Calculated properties

ordered Sn0.5Ge2.5Pb2 (I-4, tetragonal) | PBEsol | volume 30.9 Å^3/atom
Au (gold), at a pressure of 16 GPa | PBE | mean density of states in a window of roughly ±0.2 eV centred on E_F 0.268 states/eV per atom | mean Fermi speed 13.83 10⁵ m/s | directionally averaged bare plasma frequency 9.307 eV | orientationally averaged ρλ figure of merit 7.976 10⁻¹⁶ Ω m²; vs lab value: Au (Fm-3m) at ambient pressure: plasma energy 8.6 eV (Drude model)
K2NiF4-type dicalcium silicate, under biaxial strain of -1% in the (110) plane | vdW-DF-cx | strain energy E_s 2.739 meV atom⁻¹ | mean biaxial stress (tension positive) -4.205 GPa
SbNb2VO10 (Pm, monoclinic) | LAK (remark: doubtful: it includes the strain energy of another functional's geometry) | formation energy from the elements -2.48 eV atom⁻¹
PbSn2Y (P4/mmm, tetragonal) | PET-OMat-S (machine-learned potential) | second-order elastic constant C44 20.57 GPa | Poisson's ratio ν_H in the Hill approximation 0.356
ordered Ga0.5Al0.5P0.5Sb0.5 (Pmm2, orthorhombic) | PBEsol | calculated band gap 0.24 eV
ordered Al0.5Sc0.25In0.25N (P2/m, monoclinic) | r2SCAN | smallest first-neighbour distance of aluminum 2.069 Å | longest Al bond length in the first coordination shell 2.110 Å
V4Sn2C3Ge3 (P3m1, trigonal) | rev-vdW-DF2 | magnetic moment per atom 0.22 μ_B/atom
Mg2AsI (R3m), -3% uniaxial strain along [11-20] | MACE-MPA-0 (machine-learned potential) | lowest zone-centre optic mode frequency (negative when imaginary) 45.51 cm^-1
zinc-blende tin telluride | MACE-MPA-0 (machine-learned potential) (remark: doubtful: it includes the strain energy of another functional's geometry) | total-energy difference E − E_Cmcm 209.5 meV atom⁻¹
MgCd2O3 (P-3m1), +1% biaxial strain in the (0001) plane | PBEsol | calculated minimum direct energy gap 0.596 eV
cubic cesium germanium chloride (Pm-3m, cubic) | CHGNet 0.3.0 (machine-learned potential) | compression modulus 31 GPa
Sn2Cu3Ag3 (P-6m2, hexagonal), -1.2% [1-100] uniaxial strain | r2SCAN | volume 16.5 Å^3/atom
ZnNi2La (P63/mmc, hexagonal) | MACE-MPA-0 (machine-learned potential) | volume 16.6 Å^3/atom
MoW2Si6 (C222, orthorhombic), +2% (001) biaxial strain, out-of-plane dimension fixed | PBE | calculated band gap 0.00 eV
ordered PbTe0.5S0.5 (R-3m, rhombohedral) | PBEsol | lattice parameter along the a axis 4.355 Å | lattice parameter c 21.30 Å | volumetric mass density 8.173 g/cm³ | ⟨d_NN⟩ 3.028 Å | smallest first-neighbour distance of lead 2.974 Å | longest Pb bond length in the first coordination shell 3.189 Å